Computed values

- ordered WSe1.5Te0.5 (No. 44): PBE+D3(BJ) maximum distance from Se to its first-shell neighbors 2.549 Å
- Sn3P4 (No. 176): DFT-LDA V/N 27.8 Å³/atom
- KNi2Se2 (No. 139), under biaxial strain of +2% in the (001) plane, other dimensions fixed: PET-MAD-S 1.6 (machine-learned potential) strain energy per atom 4.367 meV/atom, mean in-plane stress σ_∥ (positive = tensile) 1.672 GPa
- ordered Ga0.5Al0.5Sb (No. 31): GGA-PBE ρ 4.698 g/cm3, average nearest-neighbor distance ⟨d_NN⟩ 2.690 Å, unit-cell parameter a 4.401 Å, unit cell dimension b 8.806 Å, c-axis length 6.207 Å, ⟨d⟩ from the Sb site to its 4 NNs 2.693 Å
- HfTa3Se5O3 (No. 25): r²SCAN calculated E_gap 0.00 eV
- Al3PAs2 (P3m1): revPBE+D3 hole effective mass m_h* harmonically averaged over directions 0.278 m₀
- NaAg2PS4 (No. 113): PBE+D4 largest normal-mode wavenumber at the simulation cell's Brillouin-zone center 531.7 cm-1, energy difference ΔE with respect to the I-42m ordered configuration 70.93 meV/atom
- h-tungsten trioxide (No. 191): GGA-PBEsol formation energy per atom -2.19 eV atom⁻¹ [observed: WO3 (distorted ReO3 type): formation enthalpy -200 kcal/mol (298 K)]
- HAsSe3 (R-3): PBE+D3 V/N 18.3 Å³/atom
- TiNb2Mo5 (No. 8), (001) in-plane biaxial strain of -1.6%: r²SCAN V/N 15.9 Å³/atom
- Sn2NbSe3Te3 (No. 156): optB88-vdW formation energy per atom -0.29 eV atom⁻¹
- HfTi5N6 (No. 187): optB88-vdW electronic DOS in a window of about ±0.4 eV centered on the Fermi energy 0.368 states/eV per atom
- Ag12Sn3Sb (No. 25), -4.5% uniaxial deformation along [100]: revTPSS electronic DOS in a window of about ±0.4 eV centered on the Fermi energy 0.257 states/eV per atom
- ordered Ta0.25Nb0.75SSe (No. 156): r²SCAN (remark: doubtful) electronic DOS in a window of about ±0.4 eV centered on the Fermi energy 0.662 states/eV per atom
- ordered ScIn0.5Ga0.5O3 (No. 164): SevenNet-l3i5 (machine-learned potential) bulk modulus 153 GPa
- SrMgTi2O6 (No. 99): r²SCAN (remark: doubtful: it includes the strain energy of another functional's geometry) formation energy per atom -3.25 eV atom⁻¹